Calculated properties

rev-vdW-DF2 run on CHCHCCHCHCHCCO adsorbed on Rh(100) finished: shortest interfacial C–Rh bond, adsorbate C to surface Rh = 2.00 Å, longest C-C bond length in the adsorbate = 1.47 Å, r(C–O) within the adsorbate = 1.23 Å
transition-state theory on PBEsol with r2SCAN+rVV10's prefactor run on Au/Zn(0001) (single adatom) (remark: the same calculation in r2SCAN+rVV10 missed its lab check on barriers; only a scale, as the barrier is under 3 kT) finished: jump rate per path along the easiest diffusion direction at 250 °C = 1.3e+11 s⁻¹, jump rate per path along the easiest diffusion direction at 400 °C = 2.1e+11 s⁻¹
HSE06 on r2SCAN geometries run on ZnO (space group #186), substitutional Cd on the Zn site at a pure-screw threading dislocation (b = c), b = [0001], line direction [0001], lowest-energy core found, one defect every 10.4 Å along the line (remark: the same calculation in r2SCAN missed its lab check in Si) finished: Eb to the dislocation (Eb > 0 attractive), EF − E_VBM = 0.39 eV = 1.30 eV, Eb to the dislocation (Eb > 0 attractive), EF − E_VBM = 2.42 eV = 1.14 eV
DD-PBE0 on HSE06 geometries run on BN (space group F-43m), O on N's site next to Si on B's site, charge +1, spin 1/2, about Cs symmetry, nucleus: N with 3 B at 1.56 to 1.57 Å and 1 Si at 1.69 Å, 3.09 Å from the atom with the most spin, mean of 2 alike (remark: this charge is never the stable one) finished: ¹⁴N isotropic hyperfine coupling constant = 6.26 MHz, axial part b of the ¹⁴N hyperfine interaction (A∥ = a_iso + 2b) = 1.10 MHz, ¹⁴N NQCC = -0.64 MHz, Voronoi spin population of the atom = 0.022 electrons
PBE0-D3(BJ)/SMD//B3LYP-D4 run on B(OH)2-OSi(OH)3 + HF reaction in water (B–O cleavage, borosilicate glass cluster model), no additional explicit waters, 1 M etchant, associative pathway (remark: this method missed its lab check; in ωB97M-V/SMD it lies below a neighboring minimum, so is no barrier from that side) finished: Gibbs free energy of the first transition state (B-F bond formation and H transfer) relative to the separated reactants at 25 °C = 66.8 kJ/mol
r2SCAN with HSE06 band edges run on cubic perovskite SrTiO3, Nb at the Sr position (remark: a further charge may be stable) finished: most positive stable charge state = 3 e
B3LYP-D4/C-PCM run on neutral Si–N bond hydrolysis in SiF3–N(CH3)SiH3 (SiCN cluster model) in water, in neat water with 3 additional explicit waters, associative route (remark: this method missed its lab check; ωB97M-V's Si-N barriers are far below those from measured etch rates) finished: increase in Gibbs energy at 25 °C across the pair of points setting the barrier in ωB97M-V = 43.9 kJ/mol
DFT (PBEsol) run on hydroxylated m-HfO2(-111) with 2.3 terminal and 2.3 bridging OH groups per nm², band of the C-C stretch of CH3 bonded to C (mixed with the rock of CH3 bonded to C; the lower in wavenumber of 2 such; one mode per cell) at the reacting site after the step OH* + EtSH → SEt* + H2O, 1.3 nm² per periodic cell (remark: the product may have lower forms) finished: average length of the bonds undergoing the stretching vibration = 1.515 Å
r2SCAN with half a core hole run on amorphous InGaZnO4 of low density (5.53 g/cm³), O atom (neighbours Ga at 1.80 Å (which has 4 O), Zn at 1.88 Å (4 O), Zn at 1.95 Å (5 O)), defect-free, quenched sample 5, 1 eV broadening, energy scale calibrated to ZnO's measured peak (remark: not checked against measurements; a learned potential made the glass) finished: O K-edge σ_abs at peak 1 of 3 = 1.05 Mb, maximum cross-section σ_max of O K-edge absorption peak 2 of 3 = 1.09 Mb, O K-edge absorption cross section at the 3rd of 3 peaks = 1.06 Mb
HSE06 on r2SCAN+rVV10 geometries run on monoclinic (P21/c) HfO2 with Se on 1.56% of the anion sites, stress-free, Hf32O63Se cell (remark: not checked against measurements) finished: energy referenced to the polar Pca21 structure = -72.0 meV per formula unit
harmonic transition-state theory on r2SCAN+rVV10//rev-vdW-DF2 run on the reaction HCOOH* → CHOH* + O* on Mo(321) precovered with 9.0 CO per nm², 1.11 nm² cell (remark: the same calculation in rev-vdW-DF2 missed its lab check on clean surfaces' barriers; the surface itself rearranges; the layer has a lower arrangement that the search missed; the barrier may be too high, as the path starts above the reactants' lowest state; the layer rearranges into a higher form than its reference, and a lower one may exist; the search may have missed a lower arrangement of the layer) finished: log10 of the forward rate constant in s⁻¹ at 200 °C = 5.1, log10 of the forward rate constant in s⁻¹ at 300 °C = 6.4, log10 of the forward rate constant in s⁻¹ at 400 °C = 7.3
rev-vdW-DF2 run on IrF6 on Ir(211) with 5.5 preadsorbed H atoms per nm², slab cell with a surface area of 1.09 nm² finished: shortest interfacial F–Ir bond, adsorbate F to surface Ir = 2.16 Å, largest Ir-F bond length inside the adsorbate = 2.00 Å
G0W0@ωB97X-D3(BJ)//ωB97X-D3(BJ) run on gaseous Cu(NMe2), name: (dimethylamido)copper (remark: not checked against measurements) finished: electron binding energy of occupied level 1, numbered downward from the highest with degenerate levels taken together = 7.1 eV, electron binding energy of occupied level 2, numbered downward from the highest with degenerate levels taken together = 8.9 eV, electron binding energy of occupied level 3, numbered downward from the highest with degenerate levels taken together = 10.3 eV, electron binding energy of occupied level 4, numbered downward from the highest with degenerate levels taken together = 10.5 eV, electron binding energy of occupied level 5, numbered downward from the highest with degenerate levels taken together = 11.3 eV, electron binding energy of occupied level 6, numbered downward from the highest with degenerate levels taken together = 12.3 eV
rev-vdW-DF2 run on SiH2I2* on Co/Si-terminated CoSi(100) bearing 0.6 pre-adsorbed 1,4-diisopropyl-1,4-diazabutadiene (iPr-dad) molecules per nm², 1.56 nm² cell, iPr-dad: 1,4-diisopropyl-1,4-diazabutadiene (remark: an adsorbed state may be short-lived; it may split as it lands) finished: shortest interfacial I–Co bond, adsorbate I to surface Co = 2.58 Å, shortest interfacial Si–Co bond, adsorbate Si to surface Co = 2.18 Å, shortest interfacial H–Co bond, adsorbate H to surface Co = 1.54 Å, largest I-Si bond length inside the adsorbate = 2.70 Å, largest Si-H bond length inside the adsorbate = 1.87 Å
binary-encounter-Bethe (BEB) theory on G0W0 levels//ωB97X-D3(BJ) run on gaseous ClF5, name: chlorine pentafluoride (remark: not checked against measurements) finished: ionization rate constant Kiz for Maxwellian electrons at Te = 2 eV = 1.9e-17 m³/s, ionization rate constant Kiz for Maxwellian electrons at Te = 3 eV = 3.4e-16 m³/s, ionization rate constant Kiz for Maxwellian electrons at Te = 5 eV = 4.1e-15 m³/s, ionization rate constant Kiz for Maxwellian electrons at Te = 10 eV = 3.4e-14 m³/s
rev-vdW-DF2//r2SCAN+rVV10 run on InAs (110) surface, no adsorbates, etch step (*As)2(*AsF)InF → the surface without it + InF(g) (InF leaving; once the site has reacted with 1 F2), 1.57 nm² slab cell (remark: not checked against measurements; a higher saddle may lie on the way; a spin crossing wasn't calculated; it's only for a move to another site; its electronic state is in doubt; the saddle may be that of another motion) finished: activation energy = 1.33 eV, activation energy of the reverse reaction, measured from the adsorbed products = 1.03 eV
r2SCAN on HSE06 geometries run on wurtzite GaN, Mn at the Ga position complexed with Be at the Ga position, charge +1, spin 1, about Cs symmetry, nucleus: Ga with 4 N at 1.92 to 2.04 Å, 3.19 Å from the atom with the most spin, mean of 2 alike finished: ⁶⁹Ga quadrupole coupling constant = 27.0 MHz, Voronoi spin population of the atom = 0.010 electrons
HSE06 hybrid DFT run on ordered Hf0.5Zr0.5O2 (space group #7), vacancy on the O sublattice complexed with a vacancy on the O sublattice, on the O site with 2 Hf + 1 Zr neighbours at a mean 2.11 Å and the O site with 2 Hf + 2 Zr neighbours at a mean 2.19 Å, net spin 0 μB at charge +2 and 1 μB at charge +1 (remark: such values missed their lab check) finished: Franck–Condon shift dFC in charge state +2, from the geometry of charge state +1 = 1.19 eV, Huang–Rhys factor in charge state +2, starting from the geometry of charge state +1 = 41, effective vibrational energy ħΩ of the charge +2 state along the +2/+1 configuration coordinate = 24 meV, Franck–Condon shift dFC in charge state +1, from the geometry of charge state +2 = 1.19 eV, Huang–Rhys factor in charge state +1, starting from the geometry of charge state +2 = 41, effective vibrational energy ħΩ of the charge +1 state along the +2/+1 configuration coordinate = 24 meV
r2SCAN ΔSCF run on a-GaZnO (Ga:Zn = 1:5), O atom (neighbours Ga at 1.80 Å (which has 4 O), Zn at 1.89 Å (4 O), Zn at 1.90 Å (4 O)), defect-free, melt-quenched sample 3 (remark: not checked against measurements; a learned potential made the glass) finished: oxygen 1s core-level binding energy minus its mean value in the film without defects = -0.14 eV
HSE06+D3(BJ)//r2SCAN+rVV10 run on single Os adatom on a WSe2 monolayer (remark: the same calculation in r2SCAN+rVV10 missed its lab check on metal adatoms; the adatom is metastable, as it's lower once it enters or rearranges the surface) finished: adsorption energy referenced to the isolated gas-phase atom (negative if bound) = -2.135 eV
r2SCAN meta-GGA run on Hf-for-Mo substitution in a metal-insulator-metal structure (Mo(110) electrodes, amorphous Al2O3, 6.2 excess O per nm²), electrode termination layer at interface 1, bonded to 6 Mo and 3 O atoms, sheet density 8.9×10¹³/cm² (remark: one site in one model; not checked against measurements) finished: formation energy at the electrode's Fermi level (against hcp Hf and bcc Mo) = -2.62 eV
r2SCAN+rVV10 run on single Co atom adsorbed on the Cu(111) surface at 1/4 ML Cl coverage (remark: the added element's arrangement is assumed) finished: distance to the closest Cl atom at the transition state for the easiest surface hop = 2.20 Å, height above the topmost atom of the clean surface at the saddle point of the lowest-barrier hop = 0.17 Å, net Bader charge at the saddle point of the lowest-energy hopping path = 0.79 e, size of the adatom's Hirshfeld spin moment at the activated state of the easiest hop = 2.08 Bohr magnetons
r2SCAN+rVV10 run on H-saturated Ge(100)-(2×1) dimer surface, one H per dimer atom, reaction Ge-H* + SiH2Cl2 → Ge-Cl* + SiH3Cl (ligand's swap with surface hydrogen), in-plane supercell area 1.28 nm² finished: Ge-Cl bond length of the newly formed bond in the product = 2.19 Å
r2SCAN on HSE06 geometries run on diamond cubic Si (space group #227), Sb at a substitutional site complexed with S at a substitutional site, charge 0, spin 1/2, about C3v symmetry, nucleus: Sb with 3 Si at 2.54 Å, part of the defect, 3.87 Å from the atom with the most spin (remark: the cell is far too small for this state; rough, as it's sensitive to the k-mesh; the isotropic part lacks core polarization; in a test radical the isotropic part was over 25% off the all-electron value) finished: ¹²¹Sb isotropic hyperfine parameter a = 294 MHz, anisotropic ¹²¹Sb hyperfine constant b (A∥ = a + 2b) = 1.92 MHz
rev-vdW-DF2 run on α-cristobalite SiO2(101) with 4.9 single silanols per nm², band of the Hf-Cl stretch of Cl bonded to Hf (one mode per cell) at the reacting site after the step O-HfCl3* + H → O-HfCl2* + HCl (earlier: HfCl4 binds at O-H and loses Cl as HCl), 1.6 nm² cell (remark: such values missed their lab check in r2SCAN+rVV10; the product may have lower forms; less sure, as it couples to atoms that were held) finished: harmonic frequency = 318 cm-1
r2SCAN + harmonic transition-state theory run on an extra C atom in amorphous WN, mean over cells, no tunneling (remark: not checked against measurements; a most stable site has a host atom moved to another place, and a lower one may have been missed; a lower path may have been missed; a cell of the glass isn't fully settled; the settled glass's own saddles weren't calculated, which makes the barrier unsure; an unconverged hop may be higher; for H in metallic glasses such barriers are mostly above the measured ones; a learned potential made the glass; may be off by several orders of magnitude) finished: decimal logarithm of diffusivity D in m²·s⁻¹ at T = 25 °C = -65.9, decimal logarithm of diffusivity D in m²·s⁻¹ at T = 100 °C = -54.0, decimal logarithm of diffusivity D in m²·s⁻¹ at T = 400 °C = -32.9
transition-state theory on HSE06-D3(BJ) on r2SCAN+rVV10 geometries run on one Se atom on free-standing graphene with a single C vacancy whose 3 rim atoms are replaced by N (remark: not checked against measurements; bonds of the sheet break open; the atom probably desorbs more easily than it passes; rough, by a factor of ten or more; no tunnelling) finished: log10 of the hopping rate in 1/s over the barrier through the sheet, from the landing position at 25 °C = -51.4, log10 of the hopping rate in 1/s over the barrier through the sheet, from the landing position at 400 °C = -16.1
HISS run on wurtzite AlN (space group #186), vacancy on the N sublattice complexed with Ga at the Al position, net spin moment: 1 μB for charge +2, 0 μB for charge +1 (remark: such values missed their lab check) finished: Eem^vert (e⁻ capture, initial q = +2) = 3.95 eV, vertical excitation energy from the defect level to the CBM, initial charge state +1 = 6.42 eV, vertical photoluminescence energy for hole capture at charge +1 = 0.20 eV, E_abs for hole photoemission to the valence band from q = +2 (vertical) = 2.67 eV
LC-ωPBE-D3(BJ)/SMD//B3LYP-D4 run on the aqueous cleavage of the Si-Si bond of SiH(OH)-SiH2 in the ring SiH(OH)(SiH2)5 (a cluster model of amorphous silicon) by water, 3 further explicit waters, in pure water, direct path with no adduct (remark: this method missed its lab check; the change with temperature is unreliable) finished: common logarithm of the transition-state theory (TST) rate per bond per second in pure water at 80 °C = -4.4, common logarithm of the transition-state theory (TST) rate per bond per second in pure water at 160 °C = -2.9
HISS run on a regular Ge-Ge bond near the interface of GeO2 on Ge(001) (model 2), 0.0 Å into the Ge from interface 1, total charge 0, reaction: Ge-Ge + HF → Ge-F + H-Ge (remark: one path at one site in one model; may include a change elsewhere in the stack; not checked against measurements) finished: Ea,fwd = 2.09 eV
HSE06 hybrid DFT run on V_N near the Al0.5Ga0.5N/GaN(0001) interface, with the Al0.5Ga0.5N pseudomorphic, Al0.5Ga0.5N side, 4.1 Å from interface 2, adjacent GaN (000-1) with N polarity, 2 Al + 2 Ga bonded site (remark: one site in one model; this method missed its lab check) finished: configuration-coordinate difference ΔQ between the +3 and +1 charge states = 7.4 amu^½ Å
PBEsol ΔSCF on r2SCAN geometries run on 4H-SiC (space group #186), C self-interstitial complexed with Al at the Si position, 4H polytype, charge +3, on the Si site with 4 C at 1.88 to 1.89 Å, atom: Al with 5 C at 1.87 to 2.13 Å and 2 Si at 2.49 Å, part of the defect (remark: such values missed their lab check, which had only other elements) finished: Al 2p binding energy minus that of aluminum substituting for silicon in charge state -1 = 2.73 eV